First-principles data

## ordered AlP0.5As0.5 (R3m, rhombohedral), selenium substituting for arsenic, 1/13 substitution
PBEsol results
calculated widest band gap in the vicinity of the Fermi level: 1.278 eV
calculated gap between the highest occupied and lowest unoccupied levels: 0.000 eV

## AlBN2 (P3m1, trigonal), lead substituting for aluminum, 1/9 substitution
LDA results
total spin moment per cell: 0.994 Bohr magnetons
largest atomic spin magnetic moment: 0.145 Bohr magnetons